DFT results

With TASK, we obtain for BaAl2SnO6 in P4/mmm (on the lattice of BaTi2SnO6) an electronic DOS in a window of about ±0.2 eV centered on the Fermi energy of 0.274 states/eV per atom.
Calculations on rhombohedral Co1 Fe4 Sn2 in #166 with r²SCAN yield an electronic DOS in a window of about ±0.2 eV centered on the Fermi energy of 0.492 states/eV per atom, a spin polarization near the Fermi level of -31.66 % and a maximum local spin moment of 2.756 μ_B.
With r²SCAN, we obtain for CrB-type NbB in Cmcm (+2.25% biaxial strain in the (001) plane) an electronic DOS in a window of about ±0.2 eV centered on the Fermi energy of 0.251 states/eV per atom, an average electron speed at the Fermi level of 5.819 10⁵ m/s, an E_strain of 19.44 meV per atom and an average of the two in-plane principal stresses (tension taken as positive) of 11.73 GPa.
With PBEsol, we obtain for tetragonal Co1 Ga1 Mn1 in #107 an electronic DOS in a window of about ±0.2 eV centered on the Fermi energy of 0.996 states/eV per atom, an average electron speed at the Fermi level of 2.278 10⁵ m/s, a spin polarization near the Fermi level of -48.63 %, a modulus of rigidity (Hill average) of 43.06 GPa, an E_VRH of 114.6 GPa and a stiffness matrix element C11 of 112.2 GPa.
Calculations on hexagonal C2 Ge1 Mo4 P1 in #187 with SCAN+rVV10 yield an electronic DOS in a window of about ±0.2 eV centered on the Fermi energy of 0.596 states/eV per atom.
Calculations on trigonal N3 Sc1 Ti2 in #164 (constrained to the ScHf2N3 lattice) with PBEsol yield an electronic DOS in a window of about ±0.2 eV centered on the Fermi energy of 0.381 states/eV per atom.
With LAK, we obtain for β-NiAl an electronic DOS in a window of about ±0.2 eV centered on the Fermi energy of 0.435 states/eV per atom, an average electron speed at the Fermi level of 7.003 10⁵ m/s and a total energy with respect to the CuPt structure type of -251.3 meV per atom.
Calculations on Ni2Se3 in R-3m (at 4.5 GPa) with r²SCAN+rVV10 yield an electronic DOS in a window of about ±0.2 eV centered on the Fermi energy of 0.382 states/eV per atom.
Calculations on Nb2NiBi in P21/m with SG4 yield an electronic DOS in a window of about ±0.2 eV centered on the Fermi energy of 0.818 states/eV per atom.
With HSE06, we obtain for tetragonal Au1 Ni1 Si2 Zr1 in #119 an electronic DOS in a window of about ±0.2 eV centered on the Fermi energy of 0.251 states/eV per atom, a modulus of rigidity (Hill average) of 65.97 GPa, an E_VRH of 175.2 GPa, a stiffness matrix element C11 of 222.3 GPa, a stiffness matrix element C12 of 128.7 GPa and a stiffness matrix element C13 of 140.3 GPa.
With LDA, we obtain for trigonal Hf2 Nb1 Se3 Te3 in #156 an electronic DOS in a window of about ±0.2 eV centered on the Fermi energy of 0.437 states/eV per atom.
With HSE06, we obtain for L12 Ni3Ge in Pm-3m an electronic DOS in a window of about ±0.2 eV centered on the Fermi energy of 0.357 states/eV per atom, an average electron speed at the Fermi level of 1.805 10⁵ m/s, a modulus of rigidity (Hill average) of 91.03 GPa, an E_VRH of 238.8 GPa, a stiffness matrix element C11 of 296.6 GPa and a stiffness matrix element C12 of 168.7 GPa. In the lab, Ni3Ge (Pm-3m) shows a C11 of 263 GPa (L12) and a C12 of 143 GPa (L12).